{"compound": "wurtzite gallium nitride", "system": "Sc dopant on a Ga site complexed with interstitial F (Sc_{Ga}–F_{i}), spin-polarized, total moment 1 μB at charge state 0 and 0 μB at charge state -1", "method": "HSE", "remark": "one charge is never the lowest (negative U)", "(0/1−) acceptor level above the valence band [eV]": 0.51, "(0/1−) acceptor level below the conduction band [eV]": 2.70}
{"compound": "Ge(111), with one H on each top Ge atom", "system": "etch step (*Ge)GeH(OH)2 + HF(g) → *GeH + GeHF(OH)2(g) (HF breaking the last Ge-Ge back bond), 1.25 nm² cell", "method": "rev-vdW-DF2//r2SCAN+rVV10", "remark": "not checked against measurements", "binding energy of the reactant to the surface (negative if bound) [eV]": -0.51, "ΔE_rxn with reactants and products at infinite separation [eV]": -0.01, "final-state energy relative to the separated reactants (products still adsorbed) [eV]": -0.20, "desorption energy of the gas-phase product [eV]": 0.19}
{"compound": "amorphous In-Ga-Zn oxide (In:Ga:Zn = 10:1:1)", "system": "O atom (bonded to 1 In, 1 Ga and 1 Zn; 3.82 Å from the defect) at an O vacancy with one H 2.3 Å away (charge -1; as H on metal; the missing O was bonded to 3 In; the metals nearest to the vacant site are In at 1.5 Å, In at 1.9 Å, In at 2.3 Å, In at 3.1 Å and In at 3.5 Å)", "method": "HSE06 on r2SCAN geometries", "remark": "such values missed their lab check; a learned potential made the glass; it may ionize in a larger cell; metals trap two of the electrons, and in HSE06 such forms are almost never as stable as charge +1", "C_Q (e²qQ/h) of ¹⁷O [MHz]": 5.22}
{"compound": "hydroxylated anatase TiO2 (001) facet with 4.7 singly coordinated OH groups per nm²", "system": "C atom (bonded to O and 2 C; one of 2 alike) of intact adsorbed acetylacetone (enol), adsorbed at a surface density of 0.78 × 10¹⁴ per cm²", "method": "PBEsol ΔSCF on r2SCAN+rVV10 geometries", "remark": "the real surface's full reconstruction is left out; less sure, as electrons probably drifted into a level that the hole pulls down", "C 1s BE (vs. E_vac of the adsorbate-free surface, one-point calibration to experiment) [eV]": 292.90}
{"compound": "m-zirconium dioxide", "system": "Au dopant on a Zr site (Au_{Zr}), charge -2, spin 1/2, about C1 symmetry, nucleus: Zr with 7 O at 2.07 to 2.30 Å, 3.05 Å from the atom with the most spin", "method": "r2SCAN on HSE06 geometries", "net unpaired spin inside the atomic Voronoi polyhedron [electrons]": 0.000}
{"compound": "single Co atom adsorbed at a close-packed step of Ni(100)", "method": "RPBE", "E(step foot) − E(terrace) [eV]": -0.337}
{"compound": "gaseous ScCl2(OEt)", "system": "name: dichloro(ethoxo)scandium", "method": "G0W0@ωB97X-D3(BJ)//ωB97X-D3(BJ)", "remark": "not checked against measurements", "binding energy of occupied level 7, counted from the highest, with levels of like energy grouped [eV]": 14.0, "binding energy of occupied level 8, counted from the highest, with levels of like energy grouped [eV]": 14.9, "binding energy of occupied level 9, counted from the highest, with levels of like energy grouped [eV]": 16.3, "binding energy of occupied level 10, counted from the highest, with levels of like energy grouped [eV]": 16.7, "binding energy of occupied level 11, counted from the highest, with levels of like energy grouped [eV]": 20.8, "binding energy of occupied level 12, counted from the highest, with levels of like energy grouped [eV]": 23.9}
{"compound": "vitreous Si2N2O", "system": "reaction Si-N + CH3OH → Si-OCH3 + H-N of one molecule with one Si-N bond, one site chosen for a low TS energy: bond length 1.73 Å, Si under attack bound to 1 O and 3 N, departing N bound to 3 Si at 93° and 156° from the bond", "method": "rev-vdW-DF2 on r2SCAN+rVV10 geometries", "remark": "barely checked against measurements; a learned potential made the glass; probably about 0.2 eV too low, to judge by coupled cluster on molecules; the attacked bond doesn't fully break; a higher saddle may lie on the way", "energy of the transition state with respect to the separated reactants (free molecule and glass) [eV]": 1.10}